First-principles data

We ran GLLB-SC on BeO (P4$_{2}$/mnm) and found that its electron effective mass m* is 0.59 m_0.

When CaBaSn$_{2}$O$_{6}$ (P4/mmm) is calculated with PBE, the electron effective mass m* is 0.17 m_0.

When NaOH (Pbcm) is calculated with RPBE, the electron effective mass m* is 0.46 m_0.

When Sc4InAlN6 (Cm) (+5.4% shear strain between [100] and [010]) is calculated with PBEsol (remark: doubtful), the electron effective mass m* is 0.42 m_0.

We ran PBE on Sc$_{3}$Ga$_{2}$AlN$_{6}$ (Cm) (at the lattice parameters of In$_{3}$Ga$_{2}$AlN$_{6}$) and found that its electron effective mass m* is 0.29 m_0.

When PbCdTe$_{2}$ (P3m1) is calculated with PBEsol, the electron effective mass m* is 0.30 m_0.

When Na$_{3}$Cl$_{2}$I (P$\bar{6}$m2) is calculated with LDA, the electron effective mass m* is 0.36 m_0.

When In$_{4}$GaAlN$_{6}$ (Cm) (-3.6% strain applied along the [100] axis) is calculated with r²SCAN, the electron effective mass m* is 0.11 m_0.

We ran PBE on Ba$_{2}$CaTi$_{3}$O$_{9}$ (Amm2) (+1.5% biaxial strain parallel to (001), zero out-of-plane strain) and found that its electron effective mass m* is 0.91 m_0.

When a sheet of InS (+1.6% uniaxial strain in its plane, at right angles to a shortest lattice vector) is calculated with PBE, the electron effective mass m* is 0.24 m_0.

We ran PBE on BiSbAs$_{2}$O$_{10}$ (P$\bar{1}$) and found that its electron effective mass m* is 0.66 m_0.

When Pb$_{4}$Zr$_{2}$Sb$_{2}$O$_{13}$ (Imm2) (at 6 GPa) is calculated with GLLB-SC, the electron effective mass m* is 0.38 m_0.

When K$_{2}$GeF$_{6}$ (P$\bar{3}$m1) is calculated with LDA, the electron effective mass m* is 0.67 m_0.

We ran PBEsol on VPO$_{5}$ (C2/c) and found that its electron effective mass m* is 0.92 m_0.

We ran rSCAN on SrMgTi$_{2}$O$_{6}$ (I4mm) (remark: doubtful) and found that its electron effective mass m* is 0.90 m_0.

We ran SCAN on Tl2SiF6 (Fm-3m) and found that its electron effective mass m* is 0.55 m_0.

When Lu$_{2}$YSc$_{3}$O$_{9}$ (P3m1) (+3% isotropic strain within the (0001) plane) is calculated with r²SCAN, the electron effective mass m* is 1.53 m_0.

When YInO$_{3}$ (R32) is calculated with PBEsol, the electron effective mass m* is 0.32 m_0.

When BaSrZr$_{2}$O$_{6}$ (Pmm2) is calculated with PBEsol, the electron effective mass m* is 0.57 m_0.

When Ba$_{3}$SrTa$_{2}$O$_{9}$ (P$\bar{3}$m1) (-2% isotropic strain within the (11$\bar{2}$0) plane) is calculated with AM05, the electron effective mass m* is 0.66 m_0.

We ran mBJ on CaZn$_{3}$O$_{4}$ (Amm2) (+1% isotropic strain within the (010) plane) and found that its electron effective mass m* is 0.40 m_0.

When Mg$_{3}$CdZn$_{2}$Se$_{6}$ (P3m1) is calculated with MS2, the electron effective mass m* is 0.15 m_0.

We ran PBEsol on HfZr$_{2}$O$_{6}$ (Immm) and found that its electron effective mass m* is 0.80 m_0.

We ran r²SCAN+D3(BJ) on HfZr$_{2}$S$_{6}$ (P$\bar{3}$m1) (+0.75% shear, axes [1$\bar{1}$00] and [11$\bar{2}$0]) (remark: doubtful) and found that its electron effective mass m* is 0.67 m_0.

We ran SCAN on TiSiO$_{4}$ (F$\bar{4}$3m) and found that its electron effective mass m* is 3.84 m_0.

We ran r²SCAN on BeAl$_{2}$P$_{2}$S (P$\bar{6}$m2) (at the lattice parameters of BeSc$_{2}$P$_{2}$S) and found that its electron effective mass m* is 0.45 m_0.

When CdSn$_{2}$ZnO$_{4}$ (P4mm) (at the lattice parameters of MgSn$_{2}$ZnO$_{4}$) is calculated with LDA, the electron effective mass m* is 0.37 m_0.

When In$_{5}$Ga$_{3}$Se$_{6}$S$_{2}$ (P3m1) (+0.8% strain applied along the [0001] axis) is calculated with PBE+D3(BJ), the electron effective mass m* is 0.10 m_0.

When TiSiC2 (P3m1) (+3% biaxial strain in the (0001) plane, other dimensions held) is calculated with LDA (remark: doubtful), the electron effective mass m* is 0.83 m_0.

When Sn$_{2}$SSe$_{3}$ (P$\bar{3}$m1) is calculated with PBE+D3(BJ), the electron effective mass m* is 0.28 m_0.

We ran r²SCAN on tetragonal LaVO$_{4}$ (I4$_{1}$/amd) (+2% isotropic strain within the (100) plane) and found that its electron effective mass m* is 1.26 m_0.

When Na$_{5}$AgF$_{6}$ (P2/m) (+0.8% strain applied along the [100] axis) is calculated with PBE+D3, the electron effective mass m* is 0.69 m_0.